DFT results

Within r2SCAN, ordered W0.5Mo0.5O3 (P4/mmm, No. 123) (P4/mmm ordered phase, 67% dissimilar pairs) is found to have an atomic volume of 13.7 Å³/atom.